At the DD-r²SCAN level, a nearest-neighbor V_In–F_O pair in bixbyite In₂O₃ (In site with 6 O ligands, mean bond length 2.19 Å, net spin moment 1 μB when the charge is +1 and 0 μB when it is 0) (remark: one charge is never the lowest (negative U); such values missed their lab check) shows a vertical optical transition energy for electron ionization at q = 0 of 2.68 eV.